DFT results

Compound; Symmetry; Case; Functional; Electronic density of states near the Fermi level (within about 0.2 eV) [states/eV per atom]
rock-salt HfN; Fm-3m; (001) surface plane, 9.0 Å film; DFT (PBE); 0.428